DFT results

1. AlPdMg4 (space group I422): r2SCAN nearest neighbours (Pd–Al) 2.59 Å, nearest neighbours (Mg–Pd) 2.84 Å
2. Hf2ScCaN4 (space group Imma): r2SCAN nearest neighbours (Hf–N) 2.21 Å, nearest neighbours (Sc–N) 2.33 Å, nearest neighbours (Ca–N) 2.38 Å
3. CaSc2Zr3N6 (space group C2/m): r2SCAN nearest neighbours (Zr–N) 2.21 Å, nearest neighbours (Sc–N) 2.28 Å, nearest neighbours (Ca–N) 2.39 Å
4. CsYVS4 (space group P21/m): r2SCAN+rVV10 nearest neighbours (V–S) 2.14 Å, nearest neighbours (Y–S) 2.77 Å, nearest neighbours (Cs–S) 3.38 Å
5. Pd5MgP2 (space group Immm): r2SCAN nearest neighbours (Pd–P) 2.28 Å, nearest neighbours (Mg–Pd) 2.90 Å
6. NbCoLaBaO6 (space group P1): r2SCAN+U nearest neighbours (Nb–O) 1.96 Å, nearest neighbours (Co–O) 2.10 Å, nearest neighbours (La–O) 2.44 Å, nearest neighbours (Ba–O) 2.63 Å
7. SrPt2SnSb (space group P21/m): r2SCAN nearest neighbours (Pt–Sb) 2.68 Å, nearest neighbours (Pt–Sn) 2.69 Å, nearest neighbours (Sr–Pt) 3.14 Å
8. GaCuScY (space group F-43m): r2SCAN nearest neighbours (Sc–Cu) 2.96 Å, nearest neighbours (Y–Cu) 2.96 Å, nearest neighbours (Y–Ga) 2.96 Å
9. IrSr (space group P6_3/mmc): r2SCAN nearest neighbours (Ir–Ir) 2.41 Å, nearest neighbours (Sr–Ir) 3.20 Å
10. InZn16Y2 (space group R3m): r2SCAN nearest neighbours (Zn–Zn) 2.51 Å, nearest neighbours (Zn–In) 2.67 Å, nearest neighbours (Y–Zn) 3.00 Å
11. RuKRbCl6 (space group P312): r2SCAN+rVV10 nearest neighbours (Ru–Cl) 2.34 Å, nearest neighbours (K–Cl) 3.06 Å, nearest neighbours (Rb–Cl) 3.25 Å
12. AlNbRu2 (space group P4/mmm): r2SCAN nearest neighbours (Ru–Al) 2.66 Å, nearest neighbours (Ru–Nb) 2.66 Å
13. GaPd14Ge (space group Amm2): r2SCAN nearest neighbours (Pd–Ge) 2.53 Å, nearest neighbours (Pd–Ga) 2.55 Å, nearest neighbours (Pd–Pd) 2.68 Å
14. ReCs5O6 (space group C2/m): r2SCAN nearest neighbours (Re–O) 1.90 Å, nearest neighbours (Cs–O) 2.85 Å
15. Cu3Pd6Cr (space group P2_1/m): r2SCAN nearest neighbours (Cr–Pd) 2.59 Å, nearest neighbours (Pd–Cu) 2.59 Å, nearest neighbours (Pd–Pd) 2.69 Å
16. Ni3Si2 (space group Fdd2): r2SCAN nearest neighbours (Ni–Si) 2.30 Å